First-principles data

With PET-OMat-S (machine-learned potential), we obtain for Hf substituting for Mg in wurtzite MgTe (P63mc) (1 in 18) a substitution energy of 2.68 eV.